* Pb2Cu2ZnO2S2 (I4/mmm, tetragonal): MACE-MPA-0 (machine-learned potential) (remark: without LO-TO splitting) maximum zone-center phonon frequency (no LO-TO splitting) 487 cm-1
* PdAgCuO4 (Imma, orthorhombic), (001) plane strained biaxially by +1%: BLYP calculated electronic band gap 0.00 eV